DFT results

the gas-phase ligand exchange GeH4 + SiH2Cl2 → GeH3Cl + SiH3Cl by PBE0-D3(BJ)//ωB97X-D3(BJ) (remark: not checked against measurements) => reaction enthalpy at 298 K 28.2 kJ/mol
bare Cu(100), ordered monolayer of the phosphonic acid C4H11O3P (R-PO(OH)2 → RPO3H* + ½ H2, R = butyl), 3.94 molecules per nm², 1 per cell by optB88-vdW on rev-vdW-DF2 geometries (remark: this kind of calculation missed its lab check; such changes were mostly too negative; noisy by about 0.05 eV) => change in work function on coating -1.23 eV